{"compound": "alpha-Al₂O₃", "system": "N replacing O neighboring H in an interstitial position", "method": "r2SCAN", "remark": "N_O–H_i(+4) may not be converged; the host may rearrange around N_O–H_i(+4)", "(+4/+2) transition level above the valence band [eV]": -0.28}